Computed values

[PBE] WVS4, sheet: electronic density of states near the Fermi level (within about 0.2 eV) = 0.497 states/eV per atom